## bare copper(111), reaction Ru(tmm)(CO)3 → Ru(tmm)(CO)2* + CO* (Ru(tmm)(CO)3 = tricarbonyl(trimethylenemethane)ruthenium) at a full inhibitor layer of 1-octanethiol (bound by OctSH → C8H17S* + ½ H2; 6.1 per nm²), 10 Pa gas pressure, 1.48 nm² cell
transition-state theory on rev-vdW-DF2//r2SCAN+rVV10 results
remark: not checked against measurements; a surface atom is drawn up, over an unknown barrier; an inhibitor lifts off the surface, over an unknown barrier; from a constrained structure, not a true saddle; includes a rearrangement of the surface; the inhibitors move aside, over an unknown barrier; with estimated vibrations
base-10 logarithm of the unimolecular rate constant from the adsorbed state in s⁻¹ at 250 °C: -37.7
log10 of the reactive sticking coefficient at 250 °C: -53.6

## (0001) face of 4H-SiC with a single hydrogen atom on every outermost silicon, reaction Mo(PhEt)2 → Mo(PhEt)* + PhEt (Mo(PhEt)2 = bis(ethylbenzene)molybdenum), slab cell with a surface area of 0.98 nm²
optB88-vdW//r2SCAN+rVV10 results
remark: r2SCAN+rVV10 missed its lab check on barriers; a lower path may exist; crowded by its periodic images; on the hexagonally stacked one of this polytype's two terraces
ΔE‡ (from the adsorbed state): 2.15 eV

## amorphous HfO2 with 6.7 F per nm², reaction MoCl5 → MoCl4* + Cl* at a full inhibitor layer of (dimethylamino)trimethylsilane (bound by SiMe3(NMe2) + F* → C2H6N* + SiC3H9F; 2.5 per nm²), 1.19 nm² cell
r2SCAN+rVV10 results
remark: not checked against measurements; one patch of a glass that a learned potential made; the slab has a lower form
apparent activation energy relative to the separated reactants: -0.21 eV
ΔE‡ (from the adsorbed state): 0.74 eV
inhibitor-induced shift in transition-state energy (inhibited minus uninhibited surface, each at its best site): 1.50 eV

## TiN(111), with a full layer of NH in the places of the next N, reaction N-H* + Hf(OtBu)4 → N-Hf(OtBu)3* + tBuOH (Hf(OtBu)4 = tetrakis(tert-butoxo)hafnium), 1.47 nm² cell, gas at 10 Pa
transition-state theory on optB88-vdW//r2SCAN+rVV10 results
remark: r2SCAN+rVV10 missed its lab check on sticking probabilities; the saddle covers only part of the step
log10 of the net turnover frequency in s⁻¹ at 150 °C, neglecting competing reactions: -1.4
log10 of the net turnover frequency in s⁻¹ at 250 °C, neglecting competing reactions: -2.2
log10 of the net turnover frequency in s⁻¹ at 350 °C, neglecting competing reactions: -2.8
log10 of the net turnover frequency in s⁻¹ at 450 °C, neglecting competing reactions: -3.2

## amorphous Al2O3 with 7.2 OH/nm², reaction O-[C10H23Si]* + MoO2Cl2 → O-MoOCl2(O[C10H23Si])* at a full inhibitor layer of (dimethylamino)dimethyl(octyl)silane (bound by SiMe2(nOct)(NMe2) + H* → SiC10H23* + C2H7N; 2.7 per nm²), slab cell with a surface area of 1.11 nm²
r2SCAN+rVV10 results
remark: not checked against measurements; one patch of a glass that a learned potential made; the slab has a lower form
reaction energy from the separated reactants to the adsorbed products: -0.94 eV

## bare tungsten(110), reaction [C4H9S]* + WOCl4 → Cl* + [C4H9S]WOCl3 at a full inhibitor layer of butanethiol (bound by BuSH → C4H9S* + ½ H2; 6.1 per nm²), 10 Pa gas pressure, 1.48 nm² cell
transition-state theory on optB88-vdW//r2SCAN+rVV10 results
remark: not checked against measurements; from a constrained structure, not a true saddle; the adsorbed precursor is ionized, so this holds only at about one per cell; the top may be a constrained point on the way into the layer; with estimated vibrations
base-10 logarithm of the unimolecular rate constant from the adsorbed state in s⁻¹ at 400 °C: -22.1

## amorphous MoO3 with 4.1 OH per nm² (a model of molybdenum's native oxide), carrying the product of O-H* + Mo(NtBu)2(NMe2)2 → O-Mo(NtBu)2(NMe2)* + HNMe2, reaction Mo(NtBu)2(NMe2)* + H2 → MoH(NtBu)2* + HNMe2, 10 Pa gas pressure, 1.46 nm² cell
transition-state theory on r2SCAN+rVV10 results
remark: not checked against measurements; from a constrained structure, not a true saddle; one patch of a glass that a learned potential made; with estimated vibrations
log10 of the net turnover frequency in s⁻¹ at 150 °C, neglecting competing reactions: -7.6
log10 of the net turnover frequency in s⁻¹ at 250 °C, neglecting competing reactions: -5.4
log10 of the net turnover frequency in s⁻¹ at 350 °C, neglecting competing reactions: -3.9
log10 of the net turnover frequency in s⁻¹ at 450 °C, neglecting competing reactions: -2.8

## 2×1 reconstruction of the Si0.5Ge0.5 (100) surface terminated with one hydrogen per dimerized atom, reaction MoOCl4 → MoCl4* + O*, slab cell with a surface area of 1.22 nm²
optB88-vdW//r2SCAN+rVV10 results
remark: not checked against measurements; one random arrangement of the alloy; other bonds change too
reaction energy from the separated reactants to the adsorbed products, with the surface annealed: -1.24 eV